Calculated properties

We ran HSEsol on the (10-11) face of zinc metagermanate ilmenite (film 12.4 angstroms in thickness) (remark: doubtful: it includes the strain energy of another functional's geometry) and found that its surface energy γ is 1.57 J/m2.
We ran r2SCAN meta-GGA on lithium substituting for copper (site 1 of 2) in BaCu3O4 (barium copper oxide) (space group Cmmm) (16.7% Li substitution) and found that its calculated highest occupied to lowest unoccupied eigenvalue gap is 0.000 eV.
We ran HSE06 hybrid DFT on Mn substituting for W in WAs2 (space group C2/m) (1 in 12) and found that its average DOS within approximately ±0.4 eV of the Fermi level is 0.264 states/eV per atom, its spin polarization near EF is 2.45 %, its net magnetic moment of the simulation cell (spin only) is 4.322 Bohr magnetons and its largest local magnetic moment (spin contribution) is 4.040 Bohr magnetons.
We ran HSE06 hybrid DFT on Cd2ZnTe3 (cadmium zinc telluride) (space group Cc) and found that its shortest interatomic distance is 2.668 Å.
When Li6TaNb4VCo6Al6 (space group P1) is calculated with DFT (PBEsol), the compression modulus is 137 GPa.
When ZrCoSi (zirconium cobalt silicide) (space group Pnma) is calculated with rev-vdW-DF2, the calculated bandgap energy is 0.00 eV.
When silicon substituting for phosphorus in As4 Ca3 P2 Sr3 (space group P-62m) (1 in every 6 substituted) is calculated with DSH (remark: doubtful), the calculated largest gap near EF is 0.369 eV, the calculated highest occupied to lowest unoccupied eigenvalue gap is 0.369 eV and the net magnetic moment of the simulation cell (spin only) is 1 Bohr magnetons.
We ran r2SCAN meta-GGA on the (110) face of V3Rh2 intermetallic (space group I4/mmm) (film 8.3 angstroms in thickness) and found that its work function φ is 4.67 eV.
When Li substituting for Zn in CdSnZnO3 (space group P21/m) (1 in 4) is calculated with BLYP+D3, the calculated largest gap near EF is 0.245 eV and the calculated highest occupied to lowest unoccupied eigenvalue gap is 0.000 eV.
When a 2D slab of Ba1 C2 F2 O6 Pb2 (space group R-3m) (1L nanosheet) is calculated with r2SCAN+rVV10, the cleavage energy is 0.49 J/m2.
We ran MS1 on a neutral missing arsenic atom in LaPtAs (lanthanum platinum arsenide) (space group P63/mmc) (36-atom host supercell, chemical potentials taken from the elemental phases) (remark: doubtful: it includes the strain energy of another functional's geometry) and found that its formation energy E_f is 3.59 eV.
When BaPtGa3 intermetallic (space group I4mm) is calculated with optB88-vdW (remark: doubtful: it includes the strain energy of another functional's geometry), the ΔHf is -0.68 eV atom⁻¹.
When arsenic substituting for selenium in PdSe (palladium monoselenide) (space group P42/mmc) (6.25% As substitution) is calculated with r2SCAN meta-GGA, the cell length a is 3.646 Å, the cell length c is 6.550 Å, the average distance from the dopant site to its 4 nearest neighbors is 2.396 Å and the relative change in mean atomic volume is -0.481 %.
When a (100) film of Ca2AgIn (about 10 Å thick ({110} on the underlying cubic axes), with Sr for the outermost Ca) is calculated with HSE06 hybrid DFT, the calculated bandgap energy is 0.00 eV.
We ran rVV10 on a neutral missing sulfur atom (site 3 of 3) in Pb4SnS5 (lead tin sulfide) (space group C2/m) (30-atom host supercell, chemical potentials taken from the elemental phases) and found that its formation energy E_f is 2.41 eV.
We ran HSE12s on the (100) face of Cl5 Cs2 Mo1 O1 (space group I4mm) (film 3.6 angstroms in thickness) and found that its EA is 3.67 eV.
When a neutral missing cadmium atom (site 3 of 4) in Cd2 S1 Se1 (space group Cm) (32-atom host supercell, chemical potentials taken from the elemental phases) is calculated with DFT (PBEsol), the formation energy E_f is 3.58 eV.
When Ag2 Ge1 S2 Se1 (space group Cmc21) is calculated with r2SCAN meta-GGA, the electron effective mass m* is 0.14 m₀.
We ran DFT-LDA on a neutral titanium-on-zirconium antisite defect (site 1 of 2) in Zr4TiC5 (zirconium titanium carbide) (space group R-3m) (supercell size: 30 atoms) and found that its average DOS within approximately ±0.4 eV of the Fermi level is 0.176 states/eV per atom.
When a neutral missing gallium atom (site 3 of 6) in As2 Ga6 In1 P5 (space group R3m) (supercell size: 42 atoms) is calculated with r2SCAN+D3(BJ)-ATM (remark: doubtful: the moment doesn't fit the electron count, so bands are partly filled on this k-mesh), the net magnetic moment of the simulation cell (spin only) is 0.867 Bohr magnetons and the largest local magnetic moment (spin contribution) is 0.065 Bohr magnetons.
When the (101) face of LaSc2In3 intermetallic (space group P4/mmm) (film 10.3 angstroms in thickness) is calculated with DFT (PBEsol), the average DOS within approximately ±0.2 eV of the Fermi level is 0.918 states/eV per atom.
We ran DFT (PBEsol) on GaAlSb2 (space group Pmn21) and found that its compression modulus is 53 GPa.
We ran r2SCAN meta-GGA on a neutral Ir vacancy in IrRhCo2 (space group I-4m2) (36-atom cell, from the pure elements) and found that its formation energy E_f is 1.44 eV.
We ran EV93 on a neutral missing scandium atom in YScTe (yttrium scandium telluride) (space group P4/nmm) (supercell size: 24 atoms) and found that its average DOS within approximately ±0.4 eV of the Fermi level is 0.800 states/eV per atom.
We ran PET-OMat-S (machine-learned potential) on a neutral B interstitial in Fe6CoGe (space group R-3m) (32-atom cell, from the pure elements) and found that its formation energy E_f is 0.88 eV.
When Ni10AlIn5 intermetallic (space group Immm) is calculated with DFT (PBEsol), the volume per atom is 13.4 A^3/atom.
We ran PET-OMat-S (machine-learned potential) on aluminum substituting for silicon (4-fold site) in Ge1 Si3 Sr2 Zn4 (space group P-4m2) (1 in every 12 substituted) and found that its substitution energy E_sub is -0.21 eV.
When As2 Ga4 In1 P3 (space group Imm2) is calculated with HSE06 hybrid DFT, the volume per atom is 22.2 A^3/atom.
When TiW2NbO8 (titanium tungsten niobium oxide) (space group Pmmm) is calculated with DFT (PBEsol), the average DOS within approximately ±0.4 eV of the Fermi level is 0.492 states/eV per atom.
We ran r2SCAN meta-GGA on a neutral magnesium-on-zirconium antisite defect (next to 12 Zr) in MgZr3 intermetallic (space group P4/mmm) (supercell size: 36 atoms) and found that its mean radial shift ⟨Δr⟩ of the defect's first neighbours (negative if inward) is -0.012 Å and its greatest distance moved by any host atom is 0.030 Å.
We ran HSE06 hybrid DFT on Al3 As5 In3 P1 (space group Pm) and found that its calculated largest gap near EF is 1.433 eV and its calculated highest occupied to lowest unoccupied eigenvalue gap is 1.433 eV.
We ran r2SCAN meta-GGA on Fr2SnI4 (francium tin iodide) (space group I4/mmm) and found that its electron effective mass m* is 0.17 m₀.